Calculated properties

Ba4NaSb3O12 in Im-3m
functional: r²SCAN
conduction-band density-of-states effective mass: 0.37 m₀
N_C (300 K): 5.7e+18 cm^-3
energy distance from the lowest conduction band to the next: 2.94 eV
effective mass (holes): 2.3 m₀
valence band DOS mass: 6.7 m₀
effective DOS N_v (T = 300 K): 4.3e+20 cm^-3

C30H22Cl6N6Pd in P-1
functional: r²SCAN+rVV10
conduction-band density-of-states effective mass: 6.9 m₀
N_C (300 K): 4.6e+20 cm^-3
energy distance from the lowest conduction band to the next: 0.01 eV
effective mass (holes): 8.9 m₀
valence band DOS mass: 5.6 m₀
effective DOS N_v (T = 300 K): 3.3e+20 cm^-3

LaAlO3 (lanthanum aluminate) in Cmcm
functional: r²SCAN
conduction-band density-of-states effective mass: 0.52 m₀
N_C (300 K): 9.4e+18 cm^-3
energy distance from the lowest conduction band to the next: 0.55 eV
effective mass (holes): 3.9 m₀
valence band DOS mass: 5.9 m₀
effective DOS N_v (T = 300 K): 3.6e+20 cm^-3

VLa3SrO8 in Cmcm
functional: r²SCAN
conduction-band density-of-states effective mass: 6.8 m₀
N_C (300 K): 4.5e+20 cm^-3
energy distance from the lowest conduction band to the next: 0.00 eV
effective mass (holes): 2.7 m₀
valence band DOS mass: 6.2 m₀
effective DOS N_v (T = 300 K): 3.9e+20 cm^-3